Calculated properties

LAK + Landauer transport predicts that the Si-rich antiphase boundary on (0 0 1) with displacement vector 1/3[0 0 1] in C11b WSi2 (remark: the same calculation in r2SCAN missed its lab check on pure metals' clean boundaries; sensitive to the cell, as the crystal has few channels) has a specific resistance of 2.80 fΩ m², a mean electron reflection probability of 26.2 % and a Landauer conductance per area of 0.09362 ×10¹⁵ S/m². DFT (r2SCAN) predicts that an O atom (bonded to 2 In and 1 Ga; 2.91 Å from the defect) at interstitial H (charge +1; as a hydroxyl; nearest metals Ga at 2.5 Å, In at 2.6 Å, Ga at 2.6 Å, In at 2.7 Å and In at 2.9 Å) in a-InGaO (In:Ga = 1:2) (remark: such values missed their lab check; a learned potential made the glass) has a quadrupole coupling C_Q of ¹⁷O of 4.48 MHz and a field-gradient asymmetry η of 0.49. DFT (r2SCAN) gives an O atom (bonded to 4 In; 3.38 Å from the defect) at an O vacancy with one H 2.4 Å away (charge -1; as H on metal; the missing O was bonded to 1 In, 1 Ga and 2 Zn; the metals nearest to the vacant site are In at 1.7 Å, In at 1.9 Å, Ga at 2.5 Å, In at 2.5 Å and In at 3.4 Å) in amorphous In-Ga-Zn oxide (In:Ga:Zn = 3:2:1) (remark: not checked against measurements; a learned potential made the glass; it may ionize in a larger cell; metals trap two of the electrons, and in HSE06 such forms are almost never as stable as charge +1; without the cell's charged background, about 0.2 eV higher per unit of positive charge; with the core hole its sign may differ) an initial-state O 1s binding-energy shift (relative to its element's mean in the defect-free film) of 0.25 eV and an initial-state O 1s binding-energy shift (relative to the same atom without the defect) of 0.00 eV. DFT (PBEsol) predicts that erbium on the silicon site in 4H-silicon carbide (4H, site Si_k, q = +1, 2S = 2) (remark: rough, as its electronic state depends on the k-points; sensitive to a small gap between the defect's levels) has a stretching force constant between Er and C (the 3 nearest C) of 10.0 eV/Å² and a stretching force constant between Er and C (the 4th nearest C) of 8.9 eV/Å². PBE0-D3(BJ)/SMD//B3LYP-D4 predicts that the oxidation of the Si-Si bond in the SiH₃-SiH₃ cluster (a model for silicon) by Br₂ in aqueous medium (+3 explicit H2O, 1 M etchant, 1-step oxidation) (remark: this method missed its lab check; the change with temperature is unreliable) has a log10 of the Eyring rate per bond in s⁻¹ (80 °C, 1 mol/L of etchant) of 2.3. r²SCAN+rVV10 predicts that MeOH adsorbed on bare tetragonal SrTiO3(001), SrO-ended (coverage 0.83 per nm², reacted: split into CH3O (on Sr) and H (on O), 1 O-H bond opened) (remark: the real surface's reconstruction is left out) has a shortest bond from adsorbate O to surface Sr of 2.52 Å, a shortest bond from adsorbate H to surface O of 0.98 Å and a shortest hydrogen bond (O-H···O, from the surface's H to the acceptor) of 1.64 Å. rev-vdW-DF2 predicts that the reaction Ir(cod)Cp(g) + 67/2 H2O2(g) → Ir(s) + 12 CO2(g) + CO(g) + 42 H2O(g) (cod: 1,5-cyclooctadiene) (remark: this method missed its lab check, putting depositions too far uphill) has an electronic reaction energy of -103.04 eV, a reaction free energy with each gas at 1 bar (200 °C) of -117.38 eV, a reaction free energy with each gas at 1 bar (300 °C) of -120.21 eV and a reaction free energy with each gas at 1 bar (400 °C) of -122.96 eV. RPBE on r²SCAN geometries gives a single interstitial Sb atom in a-Cu₅₀Zr₅₀ (initially placed in the largest voids and relaxed, averaged over sites) (remark: not checked against measurements; a learned potential made the glass) a solution energy (against bulk Sb) of -0.57 eV. optB88-vdW//rev-vdW-DF2 predicts that the reaction 5 MoH2Cp2(g) + 6 SiH3Cl(g) → Mo5Si3(s) + 10 CpH(g) + 3 SiCl2(g) + 9 H2(g) (remark: this method missed its lab check, putting depositions too far uphill) has an electronic reaction energy of 1.80 eV, a reaction free energy with each gas at 1 bar (200 °C) of -5.83 eV, a reaction free energy with each gas at 1 bar (300 °C) of -7.40 eV and a reaction free energy with each gas at 1 bar (400 °C) of -8.95 eV. r²SCAN+rVV10//rev-vdW-DF2 predicts that the reaction NiCp(NO)(g) + SiH4(g) → NiSi(s) + 4/5 CpH(g) + CO(g) + 3/5 H2(g) + NH3(g) (remark: this method missed its lab check, putting depositions too far uphill) has an electronic reaction energy of -3.06 eV, a reaction free energy with each gas at 1 bar (200 °C) of -3.89 eV, a reaction free energy with each gas at 1 bar (300 °C) of -4.08 eV and a reaction free energy with each gas at 1 bar (400 °C) of -4.28 eV. rev-vdW-DF2 predicts that the band of the bend of OH bonded to Hf (one mode per cell) at the reacting site before the step O-Hf(C5H5)(NMe2)(OH)* + H2O → O-Hf(C5H5)(OH)2* + HNMe2 (earlier: HfCp(NMe2)3 binds at O-H and loses NMe2 as HNMe2, then H2O replaces the grafted group's NMe2 with OH, releasing HNMe2) on α-cristobalite SiO2(101) with 4.9 single silanols per nm² (1.6 nm² cell) (remark: such values missed their lab check in r2SCAN+rVV10; less sure, as it couples to atoms that were held) has a harmonic wavenumber of 735 cm-1. RPBE//r²SCAN+rVV10 gives the ligand transfer F* + AlCl(CH3)2 → CH3* + AlFCl(CH3), which hands CH3 to a top In atom (originally bonded to 6 F) on InF₃ (011̄2) surface (cell area 1.17 nm²) (remark: r2SCAN+rVV10 missed its lab check on barriers; a more strongly bound state lies off this path) an overall barrier (largest rise from any state to a later one, desorption included) of 0.72 eV. HSE06 on r²SCAN geometries gives an O atom (bonded to 1 In and 2 Ga; 2.78 Å from the defect) at interstitial H (charge -1; as a hydroxyl; nearest metals Ga at 2.3 Å, Ga at 2.6 Å, In at 2.6 Å, Ga at 2.6 Å and In at 2.7 Å) in a-InGaO (In:Ga = 1:1) (remark: such values missed their lab check; a learned potential made the glass; metals trap two of the electrons, and in HSE06 such forms are almost never as stable as charge +1; includes a lasting rearrangement of the glass) a quadrupole coupling C_Q of ¹⁷O of 6.23 MHz. DFT (r2SCAN) predicts that vacancy-mediated migration of rhodium in zirconium disilicide in Cmcm (replacing Si, paired with a vacancy on the Si sublattice, axis lengths c < a < b) has a Bader charge of Rh (in the lowest state) of -0.92 e, a magnetic moment of Rh (in the lowest state) of 0 μB, a relaxation volume (in the lowest state) of -3.7 Å³, a shortest Rh-Si distance (in the lowest state) of 2.52 Å and a shortest Rh-Zr distance (in the lowest state) of 2.84 Å. r²SCAN+rVV10 predicts that ZrCp(NMe2)3 adsorbed on bare hexagonal La2O3(0001) (non-dissociative adsorption, θ = 0.83 nm⁻²) (remark: not checked against measurements) has an adsorption energy (negative if bound) of -2.36 eV. r²SCAN+rVV10 predicts that a shorted parallel-plate capacitor made of (0001)-oriented WZ Al₀.₆₇Sc₀.₃₃N and (111)-oriented, titanium-terminated TiN electrodes (8 cation planes thick, ordered alloy with zigzag chains of the minority cation, rock-salt TiN strained to the film, abrupt single-domain model, W replacing the metal in the electrode's first plane at the top interface, P pointing away from the top interface) (remark: not checked against measurements; the electrode is strained by up to 5.6%; an electrode reconstructed) has an out-of-plane zero-field polarization of the structure in the film's middle (counted from the layered hexagonal structure) of 112.1 μC/cm², an electric displacement field in the film's middle of 114.9 μC/cm² and an out-of-plane strain in the film's middle (relative to the bulk at the same in-plane lattice) of 0.8 %.